hybrid DFT (HSE06) run on InAlB2P4 in #25, at 10 GPa finished: largest B–ligand distance in the first coordination shell = 2.023 Å, relative volume variation = -7.466 %
DFT (r2SCAN) run on CdB2O4 in Cccm, -0.8% uniaxial strain along [100] finished: largest B–ligand distance in the first coordination shell = 1.498 Å, ⟨ε⊥⟩ = 0.139 %